r2SCAN+rVV10//rev-vdW-DF2 predicts that the reaction Ru(CH3CH)Cp(CO)2* → RuCp(CO)2* + CH3CH* on Ru(10-15) (remark: this method puts whole depositions too far uphill) has a reaction energy E_rxn, non-interacting separate adsorbates of -1.44 eV.